Simulation summary

We ran RPBE ΔSCF on r2SCAN+rVV10 geometries on a surface Mo atom (bonded to 10 Mo, and to Cl of the adsorbate; level with the adsorbate-free surface's top heavy atom; one of 8 alike) beside the adsorbed product of the step WCl4* → WCl3* + Cl* (earlier: WCl5 dissociates at its bond to Cl) on clean Mo(110) (adsorbed at a surface density of 0.89 × 10¹⁴ per cm²) (remark: its lab check passed, but had no case like this; the product may have lower forms) and found that its core-level Mo 3d5/2 binding energy (from the Fermi level, calibrated to one measured line) is 227.70 eV and its core-level Mo 3d5/2 binding-energy shift (relative to the substrate's own line) is -0.19 eV.